DFT results

O2 on Te's site in free-standing monolayer 2H-MoTe2 by hybrid DFT (HSE06) (remark: the defect holds the carrier little better than the perfect sheet does; such values missed their lab check) => ε(-/2-) − Ev 1.90 eV, Ec − ε(-/2-) -0.33 eV, ε(-1/-2) − E_vac -3.32 eV
aqueous Ge(OH)3-OGeH3 + HCl reaction (Ge–O cleavage, GeO2 cluster model), 3 further explicit waters, etchant at 1 mol/L, its parts already together, associative path by PBE0-D3(BJ)/SMD//B3LYP-D4 (remark: this method missed its lab check) => Δ‡G at 25 °C (greatest increase from the reactants or any preceding local minimum) 31.2 kJ mol⁻¹, log10(k_Eyring/s⁻¹) per bond at 25 °C with 1 mol/L pre-associated etchant 7.3
gas-phase reaction Al(CH3CH(CH2)CH3)2Cl → AlCl + CH3CH(CH3)CH2CH2CH(CH3)CH3 by CCSD(T)//PBE0-D3(BJ) (remark: not checked against measurements) => ΔHr(T = 298 K) 87.9 kJ mol⁻¹
gas-phase reaction In(NHtBu)3 → In(NHtBu)2 + NHtBu by ωB97M(2)//PBE0-D3(BJ) (remark: not checked against measurements) => BDE at 298 K 282.2 kJ mol⁻¹